Q: What does HSE06 give for As1 B8 P6 Sb1 (Amm2)?
A: The calculated electronic band gap is 1.72 eV.

Task: estimate the LDA result for Cd1 S1 Te2 Zn2 (C222).
Answer: DOS within ~0.2 eV of E$_{F}$ 0.022 states/eV per atom

Q: What does r2SCAN give for C5 Mo2 Si2 Ti1 (P3m1)?
A: The DOS within ~0.2 eV of E$_{F}$ is 0.518 states/eV per atom.

Task: estimate the PET-MAD-S 1.6 (machine-learned potential) result for Ag1 K1 O2 (Pmmm) ((001) in-plane biaxial strain of -3%, no out-of-plane cell relaxation).
Answer: E$_{strain}$ 14.67 meV atom⁻¹ and average in-plane normal stress (+ tensile, − compressive) -5.411 GPa